{"compound": "RbK2Tl3I6", "space_group": "C2/m", "method": "r²SCAN+rVV10", "average atomic basin volume of rubidium from Bader analysis [Å3]": 29.6, "average atomic basin volume of potassium from Bader analysis [Å3]": 23.1, "average atomic basin volume of thallium from Bader analysis [Å3]": 34.4, "average atomic basin volume of iodine from Bader analysis [Å3]": 57.2}
{"compound": "SrCaMg2In4", "space_group": "R-3m, no. 166", "method": "r²SCAN", "compression modulus [GPa]": 34}
{"compound": "Rb2PdI3Br", "space_group": "Amm2, no. 38", "method": "r²SCAN+rVV10 shifted to the HSE06 gap", "n∞": 1.94, "electronic contribution to the dielectric constant": 3.75, "refractive index at 589 nm": 2.07, "long-wavelength Δn": 0.347, "birefringence at 589 nm": 0.500, "absorption threshold for vertical transitions at α = 1 μm⁻¹ [eV]": 2.74}
{"compound": "KCdSb", "space_group": "Pnma, no. 62", "method": "r²SCAN+rVV10", "V/N [Å³ per atom]": 29.7}
{"compound": "CaNiCu", "space_group": "Imma, no. 74", "method": "r²SCAN", "CIELAB lightness L*": 82, "CIELAB a* (+ red, − green)": 1, "b*": 3, "CIE 1976 a,b chroma": 3}
{"compound": "CmTlPo2", "space_group": "R-3m", "method": "r²SCAN+rVV10", "me* [m_e]": 0.65}
{"compound": "La5Ge2As", "space_group": "I4/mcm, no. 140", "method": "r²SCAN", "Ge–Ge nearest-neighbor distance [Å]": 2.96, "minimum La–Ge interatomic distance [Å]": 3.10, "minimum La–As interatomic distance [Å]": 3.34}
{"compound": "TiCo2Pt", "space_group": "P4/mmm", "method": "r²SCAN", "Curie temp. [K]": 696, "mean-field critical temperature [K]": 930, "θCW [K]": 930, "bandwidth of the spin-wave dispersion [meV]": 853}